{"formula": "the reaction HCOOH* → HCO* + OH* on Ru(0001) precovered with 1.9 (EtCp) per nm²", "case": "1.59 nm² cell", "xc": "r2SCAN+rVV10//rev-vdW-DF2", "remark": "the same calculation in rev-vdW-DF2 missed its lab check on clean surfaces' barriers; the clean surface's cell may differ in width", "energy of the transition state less that on the clean surface, both relative to the gas [eV]": 0.09}
{"formula": "reaction Ir(MeCp)(cod)* → Ir(cyclo[CCH2CH2CHCHCH2CH2CH])(MeCp)* + H* on Ir(111) precovered with 0.6 (MeCp) per nm²", "case": "1.61 nm² cell, cod: 1,5-cyclooctadiene", "xc": "RPBE//rev-vdW-DF2", "remark": "it binds differently on the clean surface; the clean surface's value is doubtful", "energy of the transition state less that on the clean surface, both relative to the gas [eV]": 0.47}
{"formula": "SiH₄(ads) → SiH₃(ads) + H(ads) on Mo(110) at an O precoverage of 10.7 nm⁻²", "case": "1.12 nm² cell", "xc": "optB88-vdW//rev-vdW-DF2", "remark": "the same calculation in rev-vdW-DF2 missed its lab check on clean surfaces' barriers; the layer has a lower arrangement that the search missed; it binds differently on the clean surface; the clean surface's value is doubtful", "energy of the transition state less that on the clean surface, both relative to the gas [eV]": 2.10}
{"formula": "MoOCl₄* → MoCl₄* + O* on Si-terminated tetragonal MoSi₂(112) with 12.1 O/nm² preadsorbed", "case": "1.24 nm² cell", "xc": "RPBE//rev-vdW-DF2", "remark": "the layer has a lower arrangement that the search missed; the barrier may be too high, as the path starts above the reactants' lowest state; the surface itself rearranges; may include a further rebuilding of the surface; it binds differently on the clean surface; the clean surface's value is doubtful", "energy of the transition state less that on the clean surface, both relative to the gas [eV]": 2.48}
{"formula": "reaction Rh(cod)(Cp)* → Rh(cod)* + (Cp)* on Rh(111) precovered with 3.8 NH per nm²", "case": "1.57 nm² cell, cod: 1,5-cyclooctadiene", "xc": "r2SCAN+rVV10//rev-vdW-DF2", "remark": "the same calculation in rev-vdW-DF2 missed its lab check on clean surfaces' barriers; the clean surface's value is doubtful; only an estimate, as no saddle converged; the slab's lower magnetic state isn't used; it binds differently on the clean surface", "energy of the transition state less that on the clean surface, both relative to the gas [eV]": 0.95}
{"formula": "SiHCl₃* dissociation into SiCl₃* and H* on Si-terminated C54 TiSi₂(111) with 8.8 Si adatoms per nm²", "case": "1.36 nm² cell", "xc": "optB88-vdW//rev-vdW-DF2", "remark": "the same calculation in rev-vdW-DF2 missed its lab check on clean surfaces' barriers; the clean surface's value is doubtful; it binds differently on the clean surface", "energy of the transition state less that on the clean surface, both relative to the gas [eV]": 0.91}
{"formula": "surface reaction AlH(CH₃)₂(ads) → Al(CH₃)₂(ads) + H(ads) on Al/Ni-terminated NiAl(110) initially covered with CO at 8.5 per nm²", "case": "0.94 nm² cell", "xc": "RPBE//rev-vdW-DF2", "remark": "it binds differently on the clean surface", "energy of the transition state less that on the clean surface, both relative to the gas [eV]": 1.72}
{"formula": "the reaction H2* + Cl* → HCl* + H* on Al-terminated θ-CuAl2(001) precovered with 9.6 Cl per nm²", "case": "1.46 nm² cell", "xc": "r2SCAN+rVV10//rev-vdW-DF2", "remark": "the same calculation in rev-vdW-DF2 missed its lab check on clean surfaces' barriers; the layer has a lower arrangement that the search missed; the barrier may be too high, as the path starts above the reactants' lowest state; the surface itself rearranges; may include a further rebuilding of the surface", "energy of the transition state less that on the clean surface, both relative to the gas [eV]": 0.43}